DFT results

When ordered PdSe0.5Te0.5 (P-6m2, #187) is calculated with DFT-PBE, the D(E) averaged from about 0.2 eV below to about 0.2 eV above E_F is 0.557 states/eV per atom and the average Fermi velocity is 4.942 10⁵ m/s. When a (110) film of PtGa (about 10 Å thick, with Ge for the outermost Ga) is calculated with DFT (LDA), the D(E) averaged from about 0.2 eV below to about 0.2 eV above E_F is 0.392 states/eV per atom. We ran DFT-PBE on the (111) surface of Cu (Fm-3m) (12.4 Å film) and found that its D(E) averaged from about 0.2 eV below to about 0.2 eV above E_F is 0.310 states/eV per atom. We ran DFT-PBEsol on a (11-20)-oriented surface of YLuAsBi (R3m, #160) (slab thickness = 8.4 Å) (remark: doubtful) and found that its D(E) averaged from about 0.2 eV below to about 0.2 eV above E_F is 0.238 states/eV per atom. When Hf2ZrWC4 (C2/m, #12) is calculated with DFT-PBEsol, the D(E) averaged from about 0.2 eV below to about 0.2 eV above E_F is 0.292 states/eV per atom. When a (110)-oriented slab of Ca (roughly 14 Å in thickness, outermost Ca sites occupied by Mg) is calculated with AM05, the D(E) averaged from about 0.2 eV below to about 0.2 eV above E_F is 1.069 states/eV per atom. We ran DFT-r2SCAN on a (101)-oriented surface of PtCuAl4 (P4/mmm, #123) (slab thickness = 10.1 Å) and found that its D(E) averaged from about 0.2 eV below to about 0.2 eV above E_F is 0.373 states/eV per atom. When the (101) surface of LaFeSi (P4/nmm) (10.5 Å film) is calculated with DFT-PBE (remark: doubtful), the D(E) averaged from about 0.2 eV below to about 0.2 eV above E_F is 0.945 states/eV per atom.